Calculations on the point defect Nb_Ge in zincblende GeSi with DD-RSH-CAM (remark: a charge may not be stable; unreliable, as a larger cell changes the relaxation energy greatly) yield an avg. phonon energy (e⁻ capture at q = 0) of 27 meV. With rev-vdW-DF2, we obtain for Mo(110) with adsorbed CH3N(CH2)CH3 (remark: this method missed its lab check) a formation energy referenced to gas-phase CH4, NH3 and H2 of 1.41 eV. Calculations on (1-ethyl-1,4-cyclohexadiene)(ethylbenzene)ruthenium adsorbed on a full inhibitor layer of butylphosphonic acid (bound by BuPO3H2 → PC4H10O3* + ½ H2; 5.7 per nm²), less one molecule per cell, on Ru (0001), bare (cell footprint 1.57 nm²) with transition-state theory on r2SCAN+rVV10 (remark: not checked against measurements; the reference layer relaxed to a lower form; with estimated vibrations) yield an Arrhenius activation energy for molecular desorption (250 °C) of 0.67 eV, a log10 of the attempt frequency for molecular desorption in s⁻¹ at 250 °C of 19.1, a log10[k_des,mol (s⁻¹)] at 150 °C of 11.1 and a log10[k_des,mol (s⁻¹)] at 250 °C of 12.6. With harmonic transition-state theory on RPBE//rev-vdW-DF2, we obtain for the reaction chain-C6* → 2 CCC* on Si-terminated C54-TiSi2(111) (chain-C6: a chain of bare carbon atoms) (remark: the surface itself rearranges; a much lower path may exist) a log10 k_fwd (s⁻¹) at 200 °C of -4.8, a log10 k_fwd (s⁻¹) at 300 °C of -1.5, a log10 k_fwd (s⁻¹) at 400 °C of 0.8 and a log10 of the reverse rate constant in s⁻¹ at 300 °C, per site at unit coverages of 0.6. Calculations on a single adatom of In on a one-layer-thick MoS2 sheet with GGA-PBEsol (remark: the same calculation in r2SCAN+rVV10 missed its lab check on metal adatoms) yield an E_ad, free-atom reference (negative for exothermic adsorption) of -1.298 eV. With transition-state theory on HSE06-D3(BJ)//r2SCAN+rVV10, we obtain for the reaction Ru(C6H6)(chd) → Ru(C6H6)* + chd (Ru(C6H6)(chd) = (benzene)(1,3-cyclohexadiene)ruthenium) at a full inhibitor layer of acetic acid (bound by AcOH + OH* → C2H3O2* + H2O; 3.4 per nm²) on amorphous SiO2 with 4.1 OH per nm² (1.45 nm² cell, gas at 10 Pa) (remark: not checked against measurements; from a constrained structure, not a true saddle; one patch of a glass that a learned potential made; the constraint may raise the top; the products lie above the transition state; the slab has a lower form; with estimated vibrations) an Arrhenius activation energy for reaction from the adsorbed state (250 °C) of 3.14 eV, a log10 of the first-order rate constant for reaction of the adsorbed species, in s⁻¹, at 250 °C of -17.4 and a log10 of the reaction probability per surface collision at 250 °C of -28.8. Calculations on the gas-phase dissociation Mo(MeCp)(CO)2(NO) → Mo(CO)2(NO) + MeCp with ωB97M-V//ωB97X-D3(BJ) (remark: not checked against measurements; the double hybrid and the other functionals disagree) yield a bond dissociation energy at 0 K of 5.09 eV. Calculations on one Y atom on substrate-free graphene with a hexagonal six-atom vacancy whose 6 undercoordinated edge atoms are exchanged for O with rev-vdW-DF2 on r2SCAN+rVV10 geometries (remark: the same calculation in r2SCAN+rVV10 missed its lab check) yield an adsorption energy at the most stable site, relative to the isolated atom (positive = bound) of 2.39 eV and an energy at the most stable site relative to an adatom on the pristine sheet of -0.70 eV. With B2GP-PLYP-D3(BJ)//ωB97X-D3(BJ), we obtain for gaseous ZrCpH (name: (cyclopentadienyl)hydridozirconium) (remark: not checked against measurements) an ionization energy without geometry relaxation of 6.16 eV, an ionization energy (adiabatic) of 5.99 eV and an EA (vertical) of 0.37 eV. Calculations on the band of the twist of NH2 bonded to Hf and Si (mixed with the rock of NH2 bonded to Hf and Si; 2 modes per cell) at the reacting site after the step N-H* + Hf(OMe)4 → N-Hf(OMe)3* + MeOH on β-Si3N4(0001) surface terminated with 6.0 NH2 and 6.0 NH per nm² (cell covering 1.5 square nanometres) with GGA-PBEsol (remark: such values missed their lab check in r2SCAN+rVV10; the product may have lower forms) yield an intensity-weighted ⟨ν̃_harm⟩ of 922 cm-1. Calculations on Ca-doped monoclinic HfO2 (P21/c) with Ca on 3.12% of cation sites and charge-compensating vacancies on 1.56% of O sites (film constrained in plane to the (001) net of the polar phase, biaxially strained by +2%, own lowest-energy orientation, alloy modeled by one Hf31CaO63 SQS) with r²SCAN (remark: not checked against measurements) yield an average low-frequency dielectric constant at constant strain of 17.5, a static relative permittivity perpendicular to the film, strain fixed, long and twofold axes in-plane of 19.6, an ε_∞ (mean) of 4.48, a lowest principal clamped static permittivity ε^S of 14.8, an ε_2^S (static, ε_1^S ≤ ε_2^S ≤ ε_3^S, principal values) of 17.9 and a largest principal static dielectric constant at fixed strain of 19.7. With r²SCAN, we obtain for a Ga atom (bonded to 4 O at 1.78 to 1.96 Å) in a-InGaZnO4 at a low density of 4.75 g/cm³ (undefected host, quenched structure no. 6) (remark: such values missed their lab check; a learned potential made the glass) a nuclear quadrupole coupling constant C_Q of ⁷¹Ga of -27.8 MHz and an asymmetry parameter of the nuclear quadrupole interaction of 0.86. With r2SCAN+rVV10, we obtain for O-doped wurtzite AlN with O on 6.25% of anion sites and charge-compensating vacancies on 2.08% of cation sites ((0001) film at -2% biaxial strain, Al47N45O3 cell, single domain) (remark: not checked against measurements) a piezoelectric stress coefficient e33 of 1.14 C/m², a piezoelectric stress coefficient e31 of -0.74 C/m², a piezoelectric stress coefficient e15 of -0.46 C/m² and a clamped-film piezoelectric coefficient e31,f of -1.03 C/m². With RPBE, we obtain for a coherent epitaxial Au film on Ru(0001) (remark: the same calculation in r2SCAN+rVV10 missed its lab check on wetting) a formation energy per atom of monolayer 1 relative to the unstrained bulk metal (negative = wetting) of -0.39 eV, a differential formation energy per atom of monolayer 2 (reference: unstrained bulk metal) of 0.04 eV, a first-monolayer wetting energy per unit area relative to the bulk metal (negative = wetting) of -0.98 J m⁻², an average energy per atom to desorb the whole first monolayer as free atoms of 2.85 eV and a burial energy per atom of the first monolayer, below the substrate's top layer of 1.44 eV. With harmonic transition-state theory on optB88-vdW//rev-vdW-DF2, we obtain for the reaction WH(Cp)* → WH* + (Cp)* on W(110) (remark: the same calculation in rev-vdW-DF2 missed its lab check on barriers) a log10 k_fwd (s⁻¹) at 200 °C of 5.5, a log10 k_fwd (s⁻¹) at 300 °C of 6.7, a log10 k_fwd (s⁻¹) at 400 °C of 7.5 and a log10 of the reverse rate constant in s⁻¹ at 300 °C, per site at unit coverages of 11.4. With one-shot HSE06 on r2SCAN+rVV10 orbitals and geometries, we obtain for a slab model of the tetragonal ZrO2 (112) surface (P42/nmc, free-standing, 8 cation layers) (indexing cell 3.6 Å × 3.6 Å × 5.2 Å, H2O uptake of 2 per 37 Å² per side) (remark: not checked against measurements) a ΔE_bulk of the parent phase relative to the m-phase (P21/c) of 96.6 meV per cation.